Calculated properties

Zr₃Au₂Al(110) surface (Fd3̄m), Au-terminated, with 2 Zr beneath
functional: r2SCAN
workfunction: 3.6 eV

AlN (aluminium nitride), carbon substitutional on nitrogen paired with a beryllium substitutional on aluminum
functional: HSE06
remark: Be_Al–C_N(+4) may not be converged
(0/4+) thermodynamic transition level above the valence band edge: 1.05 eV
(0/4+) thermodynamic transition level below the conduction band edge: 4.55 eV

Ti3Ni4P4 (Pm), (10-1) surface, ending in half a plane of P over TiP
functional: r2SCAN
workfunction: 4.5 eV

Rb₃NaTiO₄(001) surface (P2₁/c), Rb-terminated, with O, Rb and RbNa beneath, from the bulk band edges
functional: HSE06
valence band maximum below the vacuum level: 4.3 eV